DFT results

Q: What does BEEF-vdW give for ZrNbSn2Te4Se4 in Pm, monoclinic (remark: doubtful: it includes the strain energy of another functional's geometry)?
A: The energy of mixing from ZrNbSn2Te8 and ZrNbSn2Se8 in the Pm structure is -4.218 meV/atom.